Computed values

We ran r2SCAN+rVV10 on a freestanding (110)-oriented monoclinic ZrO2 (P21/c) thin film with a thickness of 4 cation layers (uncovered surfaces) (remark: not checked against measurements; the k-mesh can miss a band edge) and found that its electron affinity (from the bulk band edge, mean of both faces) is 2.01 eV.
We ran r2SCAN+rVV10 on a freestanding (110)-oriented monoclinic HfO2 (P21/c) thin film with a thickness of 4 cation layers (uncovered surfaces) (remark: not checked against measurements; the k-mesh can miss a band edge) and found that its electron affinity (from the bulk band edge, mean of both faces) is 1.69 eV.